Simulation summary

Formula  Symmetry  Method  Result
CdIn3Ga8  P-4m2  PBEsol  DOS within ~0.4 eV of EF 0.411 states/eV per atom; maximum phonon frequency at Γ (simulation cell) 219.2 1/cm
NbPd  P4/mmm, #123  r²SCAN+D3(BJ)-ATM+SOC  DOS within ~0.4 eV of EF 0.726 states/eV per atom